At the PET-OMat-S (machine-learned potential) level, tin platinum germanide (SnPt3Ge2) [P6/mmm, No. 191] (remark: doubtful: it relaxed to a cell whose proportions differ from the given one's by over 8%) shows an elastic constant C44 of 31.24 GPa and a Poisson's ratio (Hill average) of 0.444.
At the PET-OMat-S (machine-learned potential) level, Zr4IrGa intermetallic [I422, No. 97] shows an elastic constant C44 of 37.32 GPa, a Poisson's ratio (Hill average) of 0.405, a longitudinal speed of sound in a polycrystal of 4.100 km/s, a transverse speed of sound in a polycrystal of 1.639 km/s and an elastic Debye temperature of 202.9 K.
At the PET-OMat-S (machine-learned potential) level, TiNbMoGa intermetallic [P4mm, No. 99] shows an elastic constant C44 of 62.90 GPa, a Poisson's ratio (Hill average) of 0.319, a longitudinal speed of sound in a polycrystal of 5.541 km/s, a transverse speed of sound in a polycrystal of 2.854 km/s and an elastic Debye temperature of 374.7 K.
According to EAM (force field), TaCu5 [P-62m] has an elastic constant C44 of 43.41 GPa, a Poisson's ratio (Hill average) of 0.331, a longitudinal speed of sound in a polycrystal of 4.253 km/s, a transverse speed of sound in a polycrystal of 2.138 km/s and an elastic Debye temperature of 308.7 K.
According to PET-OMAD-S (machine-learned potential), Sn7S5Se2 [R-3m, No. 166] has an elastic constant C44 of 46.21 GPa, a Poisson's ratio (Hill average) of 0.316, a longitudinal speed of sound in a polycrystal of 4.016 km/s, a transverse speed of sound in a polycrystal of 2.083 km/s and an elastic Debye temperature of 239.4 K.
At the CHGNet 0.3.0 (machine-learned potential) level, K2BaW2O8 [R-3m] shows an elastic constant C44 of 0.92 GPa, a highest zone-centre vibration of the computed cell of 864.1 cm⁻¹, a Poisson's ratio (Hill average) of 0.415, a longitudinal speed of sound in a polycrystal of 2.342 km/s, a transverse speed of sound in a polycrystal of 0.890 km/s and an elastic Debye temperature of 113.1 K.
At the MACE-MPA-0 (machine-learned potential) level, Fe3CoNi2 intermetallic [P4/mmm, No. 123] shows an elastic constant C44 of 102.3 GPa, a Poisson's ratio (Hill average) of 0.326, a longitudinal speed of sound in a polycrystal of 5.428 km/s, a transverse speed of sound in a polycrystal of 2.758 km/s and an elastic Debye temperature of 408.0 K.
According to PET-OMat-S (machine-learned potential), iron silicide (Fe3Si4) [I4/mmm, No. 139] has an elastic constant C44 of 65.47 GPa, a Poisson's ratio (Hill average) of 0.350, a longitudinal speed of sound in a polycrystal of 6.651 km/s, a transverse speed of sound in a polycrystal of 3.198 km/s and an elastic Debye temperature of 479.1 K.
According to PET-OMAD-S (machine-learned potential), Ti2TaPb intermetallic [P4/mmm, No. 123] has an elastic constant C44 of 59.16 GPa, a Poisson's ratio (Hill average) of 0.342, a longitudinal speed of sound in a polycrystal of 3.861 km/s, a transverse speed of sound in a polycrystal of 1.891 km/s and an elastic Debye temperature of 240.1 K.
According to PET-OMat-S (machine-learned potential), Cu2Au7 intermetallic [P-31m, No. 162] has an elastic constant C44 of 21.66 GPa, a highest zone-centre vibration of the computed cell of 163.6 cm⁻¹, a Poisson's ratio (Hill average) of 0.440, a longitudinal speed of sound in a polycrystal of 3.065 km/s, a transverse speed of sound in a polycrystal of 1.000 km/s and an elastic Debye temperature of 132.4 K.
At the SevenNet-0 (machine-learned potential) level, calcium magnesium oxide (Ca2MgO3) [P-3m1, No. 164] shows an elastic constant C44 of 70.61 GPa, a Poisson's ratio (Hill average) of 0.258, a longitudinal speed of sound in a polycrystal of 7.894 km/s, a transverse speed of sound in a polycrystal of 4.507 km/s and an elastic Debye temperature of 640.4 K.
According to PET-OMat-S (machine-learned potential), Mo5As2P3 [P-6m2] has an elastic constant C44 of 161.2 GPa, a Poisson's ratio (Hill average) of 0.239, a longitudinal speed of sound in a polycrystal of 6.784 km/s, a transverse speed of sound in a polycrystal of 3.974 km/s and an elastic Debye temperature of 529.7 K.